First-principles data

Formula  Symmetry  Method  PBEsol average force constant of cesium [N/m]
orthorhombic ZnHoCsTe3  Cmcm  PBEsol, harmonic  22